Computed values

## low-density amorphous InGaZnO4 (5.53 g/cm³), O atom (bonded to 1 In, 2 Ga and 1 Zn at 1.85 to 2.50 Å), defect-free, quenched sample 8
r2SCAN with semicore states results
remark: such values missed their lab check; a learned potential made the glass
oxygen-17 quadrupolar coupling C_Q: 2.75 MHz

## a-In–Ga–Zn–O with cation ratio In:Ga:Zn = 2:2:1, O atom (bonded to 3 In and 1 Ga; to 2 In and 1 Ga without the defect; 2.71 Å from the defect) at interstitial H (charge -1; as H on metal; nearest metals In at 1.9 Å, In at 2.0 Å, Ga at 2.8 Å, Ga at 3.0 Å and In at 3.3 Å)
HSE06 on r2SCAN geometries results
remark: such values missed their lab check; a learned potential made the glass; usually not the lowest form at this charge
oxygen-17 quadrupolar coupling C_Q: -2.38 MHz

## a-In–Ga–Zn–O with cation ratio In:Ga:Zn = 2:1:1, O atom (bonded to 4 In; 3.73 Å from the defect) at an O vacancy (charge 0; the missing O was bonded to 3 In and 1 Ga; nearest metals In at 1.8 Å, Ga at 1.9 Å, In at 2.6 Å, In at 3.4 Å and In at 3.6 Å)
HSE06 on r2SCAN geometries results
remark: such values missed their lab check; a learned potential made the glass
oxygen-17 quadrupolar coupling C_Q: 1.53 MHz

## amorphous In2O3, O atom (bonded to 4 In; 3.91 Å from the defect) at interstitial H (charge -1; as a hydroxyl; nearest metals In at 2.6 Å, In at 2.7 Å, In at 2.8 Å, In at 2.8 Å and In at 3.1 Å)
HSE06 on r2SCAN geometries results
remark: such values missed their lab check; a learned potential made the glass; it may ionize in a larger cell; metals trap two of the electrons, and in HSE06 such forms are almost never as stable as charge +1; includes a lasting rearrangement of the glass
oxygen-17 quadrupolar coupling C_Q: -1.33 MHz

## non-crystalline In-Zn oxide of metal composition In:Zn = 1:1, O atom (bonded to 2 In and 2 Zn; to 3 In and 1 Zn without the defect; 2.39 Å from the defect) at an O vacancy (charge 0; the missing O was bonded to 1 In and 3 Zn; nearest metals Zn at 1.5 Å, Zn at 1.7 Å, Zn at 1.7 Å, Zn at 2.7 Å and In at 3.0 Å)
LAK on r2SCAN geometries results
remark: such values missed their lab check; a learned potential made the glass; it may ionize in a larger cell; includes a lasting rearrangement of the glass
oxygen-17 quadrupolar coupling C_Q: -2.21 MHz

## Ga2O3 with an amorphous structure, O atom (bonded to 4 Ga; 2.41 Å from the defect) at interstitial H (charge +1; as a hydroxyl; nearest metals Ga at 2.3 Å, Ga at 2.4 Å, Ga at 2.5 Å, Ga at 2.7 Å and Ga at 3.1 Å)
HSE06 on r2SCAN geometries results
remark: such values missed their lab check; a learned potential made the glass; the sign means little, as η is near 1
oxygen-17 quadrupolar coupling C_Q: -1.92 MHz

## a-In–Ga–Zn–O with cation ratio In:Ga:Zn = 4:1:1, O atom (bonded to 4 In; 3.25 Å from the defect) at an O vacancy holding one H (charge +1; as H on metal; the missing O was bonded to 3 In and 1 Zn; nearest metals Zn at 1.9 Å, In at 2.1 Å, In at 2.2 Å, In at 2.4 Å and In at 3.6 Å)
HSE06 on r2SCAN geometries results
remark: such values missed their lab check; a learned potential made the glass
oxygen-17 quadrupolar coupling C_Q: -3.12 MHz

## amorphous In-Ga-Zn oxide (In:Ga:Zn = 1:1:2), O atom (bonded to 3 In and 1 Zn; 2.87 Å from the defect) at an O vacancy holding two H (charge +2; as one H on metal and a hydroxyl; the missing O was bonded to 2 In and 2 Zn; nearest metals Zn at 1.8 Å, In at 2.1 Å, In at 2.4 Å, Zn at 3.0 Å and Ga at 3.4 Å)
HSE06 on r2SCAN geometries results
remark: such values missed their lab check; a learned potential made the glass
oxygen-17 quadrupolar coupling C_Q: 1.72 MHz